- Mg3PCl3 (Pm, monoclinic): PBEsol electron effective mass 0.33 m_e
- RbAgH2I4 (I222): r²SCAN electron effective mass 0.34 m_e
- Ag2InBSe4 (I-4, tetragonal): r²SCAN electron effective mass 0.11 m_e
- ordered Mg0.5Zn0.5SnP1.5Sb0.5 (P1, triclinic): r²SCAN (remark: doubtful) electron effective mass 0.10 m_e